| crystal | space group | method | bulk modulus [GPa] |
|---|---|---|---|
| TiNbTe4 | P2/c | r2SCAN+D4 | 28 |